1. α-cristobalite SiO2(101) with 4.9 Q³ silanols/nm², C atom (in C6H8Ir; bonded to 2 H and 2 C; one of 2 alike) of the adsorbed product of the step O-H* + Ir(MeCp)(chd) → O-Ir(chd)* + MeCpH (chd = 1,3-cyclohexadiene), surface coverage 0.61 nm⁻²: r²SCAN ΔSCF on r²SCAN+rVV10 geometries (remark: not checked against measurements; the product may have lower forms) core-level C 1s binding-energy shift (relative to C bonded to 2 H and 2 C in gaseous Ir(MeCp)(chd)) 0.51 eV, initial-state part of the C 1s shift (relative to C bonded to 2 H and 2 C in gaseous Ir(MeCp)(chd)) 0.99 eV, final-state (screening) part of the C 1s shift (relative to C bonded to 2 H and 2 C in gaseous Ir(MeCp)(chd)) -0.48 eV
2. HfO2 (amorphous, 6.7 surface F per nm²), C atom (bonded to H and 2 C; one of 5 alike) of intact adsorbed aniline, surface coverage 0.84 nm⁻²: PBEsol ΔSCF on r²SCAN+rVV10 geometries (remark: not checked against measurements; one small patch, and a learned potential made the glass; the surface is metastable, as it has a lower form) core-electron binding-energy shift of C 1s relative to C bonded to H and 2 C in aniline vapour, averaged over 5 such atoms 0.72 eV